Simulation summary

compound  case  functional  ground-state partial charge on zirconium from Bader analysis [e]  defect-induced change in the Bader charge on zirconium [e]
m-ZrO2  C(O)-C(O) complex, charge 0, on the O site with 4 Zr at 2.15 to 2.27 Å and the O site with 3 Zr at 2.05 to 2.16 Å, atom: Zr with 5 O at 2.03 to 2.45 Å and 2 C at 2.16 to 2.21 Å, 2.2 Å from the defect  DFT (r2SCAN)  2.42  -0.24